{"formula": "a-HfO2 (6.7 OH/nm²)", "case": "reaction O-H* + HfCl4 → O-HfCl3* + HCl at a full inhibitor layer of isopropanol (bound by iPrOH + OH* → C3H7O* + H2O; 5.0 per nm²), 1.19 nm² cell, gas at 10 Pa", "xc": "transition-state theory on r2SCAN+rVV10", "remark": "not checked against measurements; from a constrained structure, not a true saddle; includes a rearrangement of the surface; one patch of a glass that a learned potential made; other bonds change too; with estimated vibrations", "log10 of the net rate per site in s⁻¹, ignoring competing reactions (150 °C)": -22.6, "log10 of the net rate per site in s⁻¹, ignoring competing reactions (250 °C)": -18.6, "log10 of the net rate per site in s⁻¹, ignoring competing reactions (350 °C)": -15.8}